Computed values

A two-dimensional structure of ordered W0.5Mo0.5SSe (+2.25% in-plane biaxial strain) was studied in HSE06@PBE, where its calculated band gap equals 1.7 eV.

Within PET-OMAD-S (machine-learned potential), Ni6SbTe2 in I4mm, #107 (applied [001]–[100] shear of +2.25%) is found to have a strain energy per atom of 1.176 meV per atom and a σ_shear of 1.132 GPa.

Within rigid-ion Morse (force field), ZnSnO3 in R3c, #161 (+1.5% uniaxial deformation along [0001], cell otherwise fixed) is found to have a strain energy per atom of 2.333 meV per atom and a tension-positive uniaxial stress of 4.476 GPa.

CsRbHfI6 in F-43m, #216 was studied in PBEsol (remark: doubtful), where its average electron effective mass equals 0.90 mₑ.